DFT results

At the HSE06 ΔSCF on r2SCAN geometries level, an O atom (neighbours Zn at 2.04 Å (which has 4 O), Zn at 2.05 Å (4 O), Zn at 2.13 Å (4 O), In at 2.16 Å (5 O); 3.33 Å from the defect) at an O vacancy holding one H (charge +1; as H on metal; the missing O was bonded to 2 Ga and 1 Zn; nearest metals Ga at 1.9 Å, Zn at 2.7 Å, Ga at 3.1 Å, Zn at 3.2 Å and Ga at 3.3 Å) in low-density a-InGaZnO4 (ρ = 5.24 g/cm³) (remark: not checked against measurements; a learned potential made the glass; without the cell's charged background, about 0.2 eV higher per unit of positive charge) shows a ΔBE(O 1s) relative to the O mean in the defect-free film of 0.32 eV.